Computed values

amorphous InGaZnO4 (cooled at 3 K/ps), O atom (bonded to 1 In, 1 Ga and 2 Zn at 1.93 to 2.26 Å), defect-free, quenched sample 2 by r2SCAN (remark: such values missed their lab check; a learned potential made the glass) => NQCC C_Q for ¹⁷O 1.65 MHz, η$_{Q}$ 0.83